Computed values

Within RPBE on rescaled rev-vdW-DF2 geometries, Al replacing one Rh atom at a depth of 0.5 Å in Si-terminated RhSi(011) (MnP structure) (b < a < c setting) (remark: the same calculation in rev-vdW-DF2 missed its lab check on pure metals) is found to have a substitutional energy of Al at the Rh site (μ_Al and μ_Rh from the pure solids) of 1.56 eV and a segregation energy relative to the equivalent site 3.3 Å below the surface (negative if this site is favored) of 0.13 eV. F in place of one Ti atom 4.5 Å below the Si-terminated C49-TiSi2(021) surface (axes a < c < b, F relaxes off the site) was studied in RPBE on rescaled rev-vdW-DF2 geometries (remark: the same calculation in rev-vdW-DF2 missed its lab check on pure metals; the real surface would probably be partly covered by its own adatoms), where its E_sub (F from HF(g) − ½H2(g), Ti to Ti(s)) equals 4.33 eV. O substituting for one Mo atom at a depth of 4.6 Å in Si-terminated hexagonal MoSi2(10-11) (oxygen relaxes away from the ideal site) was studied in rev-vdW-DF2 (remark: this method missed its lab check on pure metals), where its E_f(O_Mo) referenced to H2O(g) − H2(g) and solid Mo equals 3.02 eV. Within RPBE on rescaled rev-vdW-DF2 geometries, Zn in place of one Ir atom 4.4 Å below the Ir(111) surface (remark: the same calculation in rev-vdW-DF2 missed its lab check on pure metals) is found to have a substitutional energy of Zn at the Ir site (μ_Zn and μ_Ir from the pure solids) of 0.15 eV. Within RPBE on rescaled rev-vdW-DF2 geometries, a single S_Si defect 1.9 Å beneath the Si-terminated PtSi(011) surface (b < a < c setting) (remark: the same calculation in rev-vdW-DF2 missed its lab check on pure metals; metastable, as a structure with a displaced host atom lies over 1 eV lower) is found to have an E_f(S_Si) referenced to H2S(g) − H2(g) and solid Si of 2.03 eV and a segregation energy relative to the equivalent site 5.1 Å below the surface (negative if this site is favored) of -0.27 eV. Within BEEF-vdW on rescaled rev-vdW-DF2 geometries, a single H_Si defect 4.6 Å beneath the Si-terminated NiSi2(111) surface (H sits at the side of the vacancy, whose formation is included) (remark: the same calculation in rev-vdW-DF2 missed its lab check on pure metals) is found to have a substitution energy (H taken from gaseous ½ H2, Si returned to solid Si) of 1.17 eV. Within RPBE on rescaled rev-vdW-DF2 geometries, substitutional Al at the Ni site 0.1 Å below the Ni/Si-terminated NiSi(010) surface (b < a < c setting) (remark: the same calculation in rev-vdW-DF2 missed its lab check on pure metals) is found to have an E_sub (Al from Al(s), Ni to FM Ni(s)) of 0.52 eV and a segregation energy relative to the equivalent site 5.0 Å below the surface (negative if this site is favored) of -1.37 eV. Within r2SCAN+rVV10 on rescaled rev-vdW-DF2 geometries, one Ga atom filling a single W vacancy 5.1 Å beneath the Si-terminated (112) facet of tetragonal-phase WSi2 (remark: the same calculation in rev-vdW-DF2 missed its lab check on pure metals) is found to have a substitutional incorporation energy (Ga source: gaseous GaH3 minus 3/2 H2, W sink: crystalline W) of 1.96 eV. Within BEEF-vdW on rescaled rev-vdW-DF2 geometries, a substitutional B impurity at a lattice site 2.5 Å beneath the (111) surface of Mo (remark: the same calculation in rev-vdW-DF2 missed its lab check on pure metals) is found to have a substitutional incorporation energy (B source: gaseous BH3 minus 3/2 H2, Mo sink: crystalline Mo) of 0.18 eV and a segregation energy relative to the equivalent site 5.2 Å below the surface (negative if this site is favored) of -1.17 eV. Within r2SCAN+rVV10 on rescaled rev-vdW-DF2 geometries, substitutional Zn at the Ni site 0.2 Å below the Al/Ni-terminated NiAl(110) surface (remark: the same calculation in rev-vdW-DF2 missed its lab check on pure metals) is found to have an E_sub (Zn from Zn(s), Ni to FM Ni(s)) of 0.41 eV and a segregation energy relative to the equivalent site 4.2 Å below the surface (negative if this site is favored) of -1.08 eV. Within RPBE on rescaled rev-vdW-DF2 geometries, B in place of one Cu atom 4.1 Å below the Cu(111) surface (remark: the same calculation in rev-vdW-DF2 missed its lab check on pure metals) is found to have a substitutional incorporation energy (B source: gaseous BH3 minus 3/2 H2, Cu sink: crystalline Cu) of 1.06 eV. the Hf_Si defect 3.5 Å beneath the Ni-terminated (100) surface of δ-Ni2Si (b < a < c setting) was studied in RPBE on rescaled rev-vdW-DF2 geometries (remark: the same calculation in rev-vdW-DF2 missed its lab check on pure metals; the clean slab may be magnetic; metastable, as a structure with a displaced host atom lies lower), where its substitutional energy of Hf at the Si site (μ_Hf and μ_Si from the pure solids) equals 1.02 eV. substitutional Ti at a top-layer Si site of Co/Si-terminated CoSi(100) was studied in r2SCAN+rVV10 on rescaled rev-vdW-DF2 geometries (remark: the same calculation in rev-vdW-DF2 missed its lab check on pure metals; the slab may have a lower magnetic state; the clean slab may be magnetic), where its substitutional energy of Ti at the Si site (μ_Ti and μ_Si from the pure solids) equals 0.20 eV. a single Ni_Si defect 4.1 Å beneath the Si-terminated NbSi2(10-12) surface was studied in r2SCAN+rVV10 on rescaled rev-vdW-DF2 geometries (remark: the same calculation in rev-vdW-DF2 missed its lab check on pure metals), where its substitution energy relative to bulk Si and ferromagnetic bulk Ni equals 1.45 eV. Within RPBE on rescaled rev-vdW-DF2 geometries, a substitutional Co impurity at a lattice site 4.2 Å beneath the (0001) surface of Ru (remark: the same calculation in rev-vdW-DF2 missed its lab check on pure metals; a lower magnetic state may have been missed) is found to have a substitution energy relative to bulk Ru and ferromagnetic bulk Co of 0.35 eV. Within r2SCAN+rVV10 on rescaled rev-vdW-DF2 geometries, substitutional Al at the Co site 3.8 Å below the Co/Si-terminated CoSi2(110) surface (remark: the same calculation in rev-vdW-DF2 missed its lab check on pure metals) is found to have an E_sub (Al from Al(s), Co to FM Co(s)) of 2.34 eV. bromine replacing one host atom in the outermost plane of the rhodium (111) surface (bromine relaxes away from the ideal site) was studied in BEEF-vdW on rescaled rev-vdW-DF2 geometries (remark: the same calculation in rev-vdW-DF2 missed its lab check on pure metals; metastable, as the impurity lies lower away from the site), where its E_sub (Br from HBr(g) − ½H2(g), Rh to Rh(s)) equals -0.29 eV and its segregation energy relative to the equivalent site 4.3 Å below the surface (negative if this site is favored) equals -3.50 eV. Within BEEF-vdW on rescaled rev-vdW-DF2 geometries, a single Ru_Si defect 4.5 Å beneath the Si-terminated IrSi(011) surface (b < a < c setting) (remark: the same calculation in rev-vdW-DF2 missed its lab check on pure metals; a whole plane shifted sideways, so it may depend on the slab's size) is found to have a substitutional energy of Ru at the Si site (μ_Ru and μ_Si from the pure solids) of 3.16 eV. the CsCl-type RuSi(110) slab with one S-for-Si substitution 4.2 Å below its Ru/Si-terminated surface was studied in rev-vdW-DF2 (remark: this method missed its lab check on pure metals), where its E_f(S_Si) referenced to H2S(g) − H2(g) and solid Si equals 1.85 eV. W in place of one Al atom 4.0 Å below the Al-terminated Al3Ta(110) surface was studied in RPBE on rescaled rev-vdW-DF2 geometries (remark: the same calculation in rev-vdW-DF2 missed its lab check on pure metals), where its substitutional energy of W at the Al site (μ_W and μ_Al from the pure solids) equals 1.54 eV. Within r2SCAN+rVV10 on rescaled rev-vdW-DF2 geometries, Pt_Ta in TaSi2(10-12) (Si-terminated, site depth 4.2 Å) (remark: the same calculation in rev-vdW-DF2 missed its lab check on pure metals) is found to have a substitutional energy of Pt at the Ta site (μ_Pt and μ_Ta from the pure solids) of 1.83 eV. an Mg atom occupying an Ta site in amorphous Cu50Ta50 (arithmetic mean over sites) was studied in r2SCAN meta-GGA (remark: not checked against measurements; a learned potential made the glass; only 2 sites gave a value), where its ΔE_sub, reference: bulk Mg, bulk Ta equals 0.75 eV.